Calculated properties

| compound | space group | functional | remark | mixing energy relative to Mg<sub>2</sub>SiO<sub>4</sub> and Mg<sub>2</sub>SnO<sub>4</sub> in the Fd-3m structure [meV atom⁻¹] |
|---|---|---|---|---|
| Mg4SnSiO8 | F-43m | r²SCAN+D3(BJ) | doubtful: it includes the strain energy of another functional's geometry | 29.87 |